[LAK on r2SCAN geometries] InGaZnO4 (amorphous), O atom (neighbours Ga at 1.83 Å (which has 4 O), Ga at 1.90 Å (3 O), Zn at 1.93 Å (4 O); 3.5 Å from the defect) at an O vacancy holding one H (charge -1; as H on metal; the missing O was bonded to 2 Ga and 1 Zn; nearest metals Zn at 1.6 Å, Ga at 1.8 Å, Ga at 1.9 Å, Zn at 3.2 Å and In at 3.3 Å) (remark: such values missed their lab check; a learned potential made the glass; it may ionize in a larger cell; metals trap two of the electrons, and in HSE06 such forms are almost never as stable as charge +1): ¹⁷O quadrupole coupling constant (C_Q) = 3.87 MHz, asymmetry ηQ of the quadrupole coupling tensor = 0.25
[scalar-relativistic r2SCAN] isolated neutral Nb–Te diatomic system, lowest-energy state found, ratio of the interatomic potential to the unscreened nuclear repulsion (remark: not checked against measurements): φ(r = 0.8 Å) = 0.0160, φ(r = 0.9 Å) = 0.0113, φ(r = 1 Å) = 0.00826, φ(r = 1.1 Å) = 0.00610, φ(r = 1.2 Å) = 0.00450, φ(r = 1.3 Å) = 0.00331
[r2SCAN+rVV10] tetragonal (P42/nmc) ZrO2 with La on 3.12% of the cation sites, Y on 3.12% of the cation sites and compensating vacancies on 1.56% of the O sites, stress-free, one quasi-random Zr30LaYO63 cell: CN_eff(O) = 3.4, average length of bonds to O = 2.161 Å
[transition-state theory on HSE06-D3(BJ)//r2SCAN+rVV10] β-Si3N4(0001) with 6.0 OH and 6.0 NH per nm², reaction O-H* + Mo(NtBu)2(NMe2)2 → O-Mo(NtBu)2(NMe2)* + HNMe2 (Mo(NtBu)2(NMe2)2 = bis(tert-butylimido)bis(dimethylamido)molybdenum), 1.50 nm² cell, gas at 10 Pa (remark: r2SCAN+rVV10 missed its lab check on sticking probabilities; a lower path may exist; the saddle may be that of another motion; the slab has a lower form): log10 of the site-normalised net rate (s⁻¹) at 150 °C, parallel reactions not considered = 4.2, log10 of the site-normalised net rate (s⁻¹) at 250 °C, parallel reactions not considered = 4.1, log10 of the site-normalised net rate (s⁻¹) at 350 °C, parallel reactions not considered = 3.4, log10 of the site-normalised net rate (s⁻¹) at 450 °C, parallel reactions not considered = 2.4